crystal  space group  theory  result
LiGaRh4O8  F-43m  DFT-r2SCAN  electron DOS mass mde 1.2 m_0; effective density of states for electrons at T = 300 K 3.2e+19 per cm³; energy separation to the next conduction band 0.47 eV; mh* 4.4 m_0; hole density-of-states effective mass 12 m_0; effective density of states for holes at T = 300 K 1e+21 per cm³
Ba3CaPb2O6  P-3m1  DFT-r2SCAN  electron DOS mass mde 0.95 m_0; effective density of states for electrons at T = 300 K 2.3e+19 per cm³; energy separation to the next conduction band 1.78 eV; mh* 3.7 m_0; hole density-of-states effective mass 5.6 m_0; effective density of states for holes at T = 300 K 3.3e+20 per cm³
Zn3P2S8  P-3m1  DFT-r2SCAN  electron DOS mass mde 1.7 m_0; effective density of states for electrons at T = 300 K 5.3e+19 per cm³; energy separation to the next conduction band 0.67 eV; mh* 1.1 m_0; hole density-of-states effective mass 1.2 m_0; effective density of states for holes at T = 300 K 3.2e+19 per cm³
Y3Si6N11  P4bm  DFT-r2SCAN  electron DOS mass mde 2.9 m_0; effective density of states for electrons at T = 300 K 1.2e+20 per cm³; energy separation to the next conduction band 0.00 eV; mh* 1.7 m_0; hole density-of-states effective mass 1.9 m_0; effective density of states for holes at T = 300 K 6.4e+19 per cm³
C7H11N3O3  P-1  r2SCAN+rVV10  electron DOS mass mde 12 m_0; effective density of states for electrons at T = 300 K 9.8e+20 per cm³; energy separation to the next conduction band 0.02 eV; mh* 15 m_0; hole density-of-states effective mass 13 m_0; effective density of states for holes at T = 300 K 1.2e+21 per cm³
CaWO4  Cmc21  DFT-r2SCAN  electron DOS mass mde 3.1 m_0; effective density of states for electrons at T = 300 K 1.4e+20 per cm³; energy separation to the next conduction band 0.00 eV; mh* 3.4 m_0; hole density-of-states effective mass 9.7 m_0; effective density of states for holes at T = 300 K 7.5e+20 per cm³
K3LuSi2O7  P63/mmc  DFT-r2SCAN  electron DOS mass mde 0.60 m_0; effective density of states for electrons at T = 300 K 1.2e+19 per cm³; energy separation to the next conduction band 0.46 eV; mh* 2.7 m_0; hole density-of-states effective mass 4.3 m_0; effective density of states for holes at T = 300 K 2.3e+20 per cm³
K3LiPu2Se6  C2/m  r2SCAN+rVV10  electron DOS mass mde 8.6 m_0; effective density of states for electrons at T = 300 K 6.3e+20 per cm³; CB1–CB2 separation within the CBM spin channel 0.01 eV; absolute energy difference between the majority- and minority-spin conduction band edges 1.63 eV; mh* 8.6 m_0; hole density-of-states effective mass 7.8 m_0